Calculated properties

Cd₂AlPO₂ (Cmc2₁, no. 36) by MACE-MPA-0 (machine-learned potential) -> Hill shear modulus 21.13 GPa, Young's modulus E in the Hill approximation 58.92 GPa, max. Γ phonon freq. (computed cell) 629.2 1/cm, polycrystalline Poisson's ratio ν (Hill average) 0.395, polycrystalline longitudinal sound velocity 4.912 km s⁻¹, polycrystalline transverse sound velocity 2.051 km s⁻¹
ZrIr₂As₂ (I4/mmm, no. 139), on the lattice of ZrCo2As2 by r²SCAN -> density of electronic states g(E) within roughly 0.2 eV on either side of the Fermi level 0.629 states/eV per atom
Au₄Ag₂ZnCd (I4/mmm, no. 139), +2% uniaxial strain along [110] by PET-MAD-S 1.6 (machine-learned potential) -> lowest zone-centre optic mode frequency (negative when imaginary) 48.14 1/cm
SrCuSi (I4₁md, no. 109) by PET-MAD-S 1.6 (machine-learned potential) -> cell volume per atom 22.3 Å³/atom
AgIn₅ (P4/mmm, no. 123) by WC -> density of electronic states g(E) within roughly 0.2 eV on either side of the Fermi level 0.440 states/eV per atom
Zr₂GaC MAX phase by GGA-PBEsol -> lowest zone-centre optic mode frequency (negative when imaginary) 67.23 1/cm, phonon resistivity ρph perpendicular to c at T = 300 K 18.09 uOhm cm, ρc (phonon-limited, 300 K) 102.5 uOhm cm, electron-phonon coupling strength λ 0.334, electron mean free path (EMFP) at 300 K 8.087 nm
BaMgC₄ (Cmmm, no. 65) by r²SCAN (remark: without LO-TO splitting) -> maximum zone-center phonon frequency (no LO-TO splitting) 1937 1/cm
NiCo2SiGe (P-6m2) by HSE06 -> second-order elastic constant C33 377.4 GPa, second-order elastic constant C44 93.91 GPa, polycrystalline Poisson's ratio ν (Hill average) 0.338, polycrystalline longitudinal sound velocity 6.263 km s⁻¹, polycrystalline transverse sound velocity 3.102 km s⁻¹, Debye temperature from elastic wave velocities 454.7 K